Computed values

compound, case, method, remark, stable charge with the Fermi level at the VBM of Si0.75Ge0.25 [e], stable charge with the Fermi level at the CBM of Si0.75Ge0.25 [e]
Si vacancy with added 3 H near the interface of pseudomorphic Si0.75Ge0.25 on Si(001), 3.4 Å into the Si from interface 1, r²SCAN, one site in one model; shallow levels aren't counted, 0.00, -1